1. Zn3BeTe4 (P-4m2), -2.4% biaxial strain in the (100) plane: GGA-PBEsol total (electronic + ionic) dielectric constant 10.5
2. Ag2GeS3 (Cc), +1% biaxial strain in the (010) plane: HSE largest Ge–ligand distance in the first coordination shell 2.346 Å, strain component in the direction normal to (010) -0.765 %
3. TiCo2Nb (Fm-3m): PBEsol+DMFT largest persistent d-electron local moment in the paramagnet 0.722 μB, largest instantaneous d-shell magnetic moment 1.771 μB, effective mass enhancement 2.057
4. CoZrGe2Si2 (R3m), on the lattice of TiCoGe2Si2: r²SCAN near-Fermi-level density of states (DOS, window half-width ≈ 0.2 eV) 0.245 states/eV per atom, orientationally averaged unscreened plasma frequency 4.097 eV, basal-plane Drude plasma energy ħω_p 3.894 eV, Drude plasma frequency for light polarized along c 4.476 eV, ⟨ρλ⟩ (orientational average) 18.96 10⁻¹⁶ Ω m², basal-plane resistivity scaling figure of merit (ρ0λ) 20.76 10⁻¹⁶ Ω m²
5. Cd3MgSeTe3 (Pmm2), +2% uniaxial strain along [010]: PBE0-1/3 theoretical minimum direct energy gap 2.909 eV
6. HgCu2BrCl2I (P1), +1.6% biaxial strain in the (001) plane: GFN1-xTB (tight binding) total energy per atom referenced to zero strain 1.154 meV atom⁻¹, mean in-plane stress (negative in compression) 0.404 GPa
7. AgAlY2 (Fm-3m): GGA-PBEsol formation energy per atom -0.37 eV per atom
8. Al3CuIr2Zr3 (P-62m): GGA-PBEsol lowest zone-centre optic mode frequency (negative when imaginary) 113.9 1/cm
9. tetragonal YNbO4 (I41/a): HSE06+BSE Eb^exc of the direct-exciton ground state 0.949 eV, optical gap (lowest bright exciton) 5.014 eV, refractive index at λ = 589 nm from the Bethe–Salpeter equation 2.191
10. SnInSb (F-43m): DFT-LDA (remark: without LO-TO splitting) maximum zone-center phonon frequency (no LO-TO splitting) 92 1/cm
11. Cs2Ag2ThS4 (C2/m): HSEsol theoretical minimum direct energy gap 2.316 eV
12. NbVFe (Imma), -2.4% biaxial strain in the (010) plane: r²SCAN largest Nb–ligand distance in the first coordination shell 3.072 Å, strain component in the direction normal to (010) 1.894 %
13. calcium sulfide (P63/mmc): DD-PBE0 theoretical minimum direct energy gap 4.302 eV [experiment: CaS (Fm-3m): smallest direct gap = 5.3 eV]
14. CuRbCs4O2Te (P4/mmm), on the lattice of Cs4RbCuO2Se: HSE theoretical E_gap 2.01 eV
15. Tl2Li2STe2Se (C2): MACE-MPA-0+D3(BJ) (machine-learned potential) Voigt–Reuss–Hill shear modulus 9.94 GPa, VRH-averaged elastic modulus E 26.97 GPa, largest normal-mode wavenumber at the simulation cell's Brillouin-zone center 398.3 1/cm, energy of mixing ΔE_mix (reference states: Li2Tl2STe3 and Li2Tl2SSe3, both in space group C2) 6.383 meV atom⁻¹, VRH Poisson's ratio 0.357, longitudinal sound speed in the polycrystalline material 2.778 km s⁻¹
16. PoCl (C2/m), +2.25% biaxial strain in the (001) plane, other dimensions held: r2SCAN+D3(BJ) lowest zone-centre optic mode frequency (negative when imaginary) 30.65 1/cm
17. Al4P2AsSb (I-4): GFN1-xTB (tight binding) (remark: without LO-TO splitting) maximum zone-center phonon frequency (no LO-TO splitting) 415 1/cm
18. GaInW2O8 (Imm2), at 4.5 GPa: r²SCAN unit-cell parameter a 6.542 Å, cell parameter along the b axis 6.548 Å, lattice parameter c 6.222 Å, theoretical density 8.477 g/cm^3, average nearest-neighbor distance ⟨dNN⟩ 1.951 Å, minimum first-shell distance around O 1.904 Å
19. InAl3Sc4O12 (P-1): r²SCAN electron effective mass m* 3.25 m₀
20. TlCsO2 (R-3m): r²SCAN average high-frequency dielectric constant 5.116, polarization-averaged long-wavelength refractive index 2.262
21. PdCo2Mn (P4mm), at 6 GPa: GGA-PBEsol near-Fermi-level density of states (DOS, window half-width ≈ 0.2 eV) 0.890 states/eV per atom, mean magnitude of the group velocity on the Fermi surface 2.720 10⁵ m/s, spin polarization P close to the Fermi level -15.07 %, maximum local spin moment 3.314 μB
22. Mo3CrTi2 (R-3m): r²SCAN theoretical E_gap 0.00 eV
23. Pb2Sn2SeTe3 (R3m): rVV10 (remark: doubtful) mh* (harmonic average over directions) 0.092 m₀
24. InGa2AlSb4 (Amm2): r²SCAN lowest zone-centre optic mode frequency (negative when imaginary) 37.47 1/cm, directionally averaged lattice thermal conductivity κL at 300 K 17.16 W/(m K), lattice thermal conductivity (κxx + κyy + κzz)/3 at 300 K with one isotope per element 17.37 W/(m K)